Simulation summary

According to PBE0-D3(BJ)//ωB97X-D3(BJ), dissociative electron attachment to gas-phase InCl2(OH2) giving InCl(OH2)⁻ (a weakly bound complex of fragments) + Cl (remark: not checked against measurements) has a thermochemical threshold energy at 0 K of 1.56 eV.
According to CCSD(T)//ωB97X-D3(BJ), the gas-phase electron-impact dissociative ionization e + SiHClBr → SiHBr⁺ + Cl + 2e (remark: not checked against measurements) has a thermochemical threshold energy at 0 K of 12.30 eV.
According to PBE0-D3(BJ)//ωB97X-D3(BJ), the EI fragmentation GaCl(OH)2 + e⁻ → [OH]⁺ + GaCl(OH) + 2e⁻ (gas phase) (remark: not checked against measurements) has a thermochemical threshold energy at 0 K of 17.08 eV.
At the ωB97M-V//ωB97X-D3(BJ) level, the gas-phase EI fragmentation pathway AlF2Cl + e⁻ → AlF2 + Cl⁺ + 2e⁻ (remark: not checked against measurements) shows a thermochemical threshold energy at 0 K of 18.03 eV.
At the PBE0-D3(BJ)//ωB97X-D3(BJ) level, gas-phase negative ion formation via e⁻ + RhBr3 → RhBr2 + Br⁻ (remark: not checked against measurements; a ground state's spin is unsure) shows a thermochemical threshold energy at 0 K of -1.54 eV.
At the CCSD(T)//ωB97X-D3(BJ) level, the gas-phase dissociative ionization e⁻ + (CH2SiH2)3 → C3H11Si3 (SMILES [CH]1[SiH2]C[SiH2]C[SiH2]1) + H⁺ + 2 e⁻ (parent molecule: 1,3,5-trisilacyclohexane) (remark: not checked against measurements) shows a thermochemical threshold energy at 0 K of 17.80 eV.
According to r2SCAN-D4//ωB97X-D3(BJ), the ionizing electron–SbCl2(SH) collision in the gas phase that yields the SbCl2 cation, a neutral SH fragment and 2 free electrons (remark: not checked against measurements) has a thermochemical threshold energy at 0 K of 10.88 eV.
According to PBE0-D3(BJ)//ωB97X-D3(BJ), the EI fragmentation Si2H5 + e⁻ → [SiH3]⁺ + SiH2 + 2e⁻ (gas phase) (remark: not checked against measurements) has a thermochemical threshold energy at 0 K of 10.83 eV.
According to PBE0-D3(BJ)//ωB97X-D3(BJ), the gas-phase dissociative ionization e⁻ + SiMe2(NEt2) → SiMe(NEt2)⁺ + CH3 + 2 e⁻ (remark: not checked against measurements) has a thermochemical threshold energy at 0 K of 9.37 eV.
According to PBE0-D3(BJ)//ωB97X-D3(BJ), the formation of the Hf(SiCl3)Cl2⁺/Cl⁻ ion pair (cation rearranged) in electron collisions with free Hf(SiCl3)Cl3 molecules (remark: not checked against measurements) has a thermochemical threshold energy at 0 K of 7.98 eV.
According to PBE0-D3(BJ)//ωB97X-D3(BJ), dissociative electron ionisation of isolated Ni(C2H4) (products: Ni, C2H4⁺, 2 e⁻) (remark: not checked against measurements) has a thermochemical threshold energy at 0 K of 11.24 eV.
According to ωB97M-V//ωB97X-D3(BJ), the gas-phase EI fragmentation pathway WO(NH2) + e⁻ → W(NH2) + O⁺ + 2e⁻ (remark: not checked against measurements; a ground state's spin is unsure) has a thermochemical threshold energy at 0 K of 20.97 eV.